Simulation summary

clean tungsten (110) surface, reaction Ru(tmm)(CO)3 → Ru(tmm)(CO)2* + CO* (Ru(tmm)(CO)3 = tricarbonyl(trimethylenemethane)ruthenium) at a full inhibitor layer of pyridine (bound by pyridine → C5H4N* + ½ H2; 4.7 per nm²), less one molecule per cell,, 1.48 nm² cell, gas at 10 Pa; transition-state theory on r²SCAN+rVV10 (remark: not checked against measurements; from a constrained structure, not a true saddle; the final products' energy is unknown; with estimated vibrations); log10 of the net rate per site in s⁻¹ at 150 °C, ignoring competing reactions: -14.0; log10 of the net rate per site in s⁻¹ at 250 °C, ignoring competing reactions: -12.0; log10 of the net rate per site in s⁻¹ at 350 °C, ignoring competing reactions: -10.5
IGZO (No. 10), H interstitial, Ga and Zn ordered in rows, charge +1, C1 but nearly Cs symmetry, local vibrational mode: the 2nd highest of 3, a bend or wag of H across its bond to O; r2SCAN; ω$_{harm}$: 867 1/cm; harmonic wavenumber after ¹⁶O → ¹⁸O isotopic substitution of one oxygen atom 0.97 Å from the defect's hydrogen: 865 1/cm
near-interface Si dangling bond (back bonds: 2 Si, 1 O) in a HfO$_2$/SiO$_2$/Si(001) stack, 0.6 Å into the Si from interface 1, the upper (001) face of Si against SiO2, total charge 0, reaction: Si-H + NH3 → Si-NH2 + H2; r²SCAN + harmonic transition-state theory (remark: one path at one site in one model; an end point may not be fully relaxed; only H's modes are counted; no tunnelling; not checked against measurements); forward kinetic isotope effect, k$_H$/k$_D$, at 125 °C: 2.4; forward kinetic isotope effect, k$_H$/k$_D$, at 400 °C: 1.8; ratio of reverse rate constants for H and D, k$_r$(H)/k$_r$(D), at 125 °C: 1.1; ratio of reverse rate constants for H and D, k$_r$(H)/k$_r$(D), at 400 °C: 1.4
C$_2$H$_4$* → CH$_2$CH* + H* on Ir(111) already carrying 7.8 × 10¹⁴ CH/cm², 1.03 nm² cell; rev-vdW-DF2 (remark: not checked against measurements); reaction energy with each species adsorbed separately: 0.02 eV
rock-salt ScP (Fm-3m), r2SCAN structure; HSE06 + Boltzmann transport with a constant mean free path (remark: not checked against measurements); relative resistivity change in a transverse magnetic field (orbital effect, averaged over three axes, B times mean free path of 100 T nm): 1.5 %; relative resistivity change in a transverse magnetic field (orbital effect, averaged over three axes, B times mean free path of 1000 T nm): 85 %; orbital Δρ$_∥$/ρ$_0$ averaged over three axes at Bℓ = 100 T·nm: 0.11 %; orbital Δρ$_∥$/ρ$_0$ averaged over three axes at Bℓ = 1000 T·nm: 1.5 %
adsorbate-free Cu(111), surface Cu atom (bonded to H and 9 Cu, and to Si of the adsorbate; 0.1 Å above the adsorbate-free surface's top heavy atom) beside intact adsorbed SiH3, coverage 1.14 per nm²; r²SCAN+rVV10; internuclear distance of the copper-hydrogen bond: 1.77 Å; shortest Cu-Cu bond distance: 2.51 Å; maximum Cu–Cu bond length: 2.60 Å; copper–silicon bond distance to the adsorbate: 2.39 Å
Rh(C2H4)2Cp/O$_2$/NH$_3$ thermal ALD process for Rh on Rh(111), doses: 10 Pa for 2 s then 100 Pa for 10 s then 100 Pa for 10 s, with 5 s purges; a mean-field microkinetic model on RPBE//rev-vdW-DF2 (worse than guessing on published processes) (remark: this model missed its lab check; the model has no sink for the precursor's carbon, so any that stays limits growth; no growth of Rh, with solid RhO2 favoured; that may be false, as this functional puts deposition too far uphill); net growth per cycle (GPC) of Rh at 100 °C: 0.00 atoms/nm²; net growth per cycle (GPC) of Rh at 200 °C: 0.00 atoms/nm²; net growth per cycle (GPC) of Rh at 300 °C: 0.00 atoms/nm²
gas-phase ion-pair formation e⁻ + SnMe3Et → SnMe2Et⁺ + CH3⁻ + e⁻; ωB97M-V//ωB97X-D3(BJ) (remark: not checked against measurements); thermochemical threshold at 0 K: 9.17 eV